Calculated properties

| crystal | symmetry | system | method | average O–Ga bond length (3 bonds of the defect O, 64-site supercell, single k-point) [Å] | average Si–Ga bond length (4 bonds of the defect Si, 64-site supercell, single k-point) [Å] |
|---|---|---|---|---|---|
| zinc-blende GaAs | F-43m | O on As's site next to Si on As's site, charge 0, Cs symmetry | RPBE at r2SCAN's lattice | 2.045 | 2.367 |